formula & symmetry & system & functional & surface energy [J m-2] \\
\hline
NbW2Mo3 intermetallic & Cmmm, No. 65 & (010) surface, d_slab = 9.5 Å & r2SCAN meta-GGA & 4.20 \\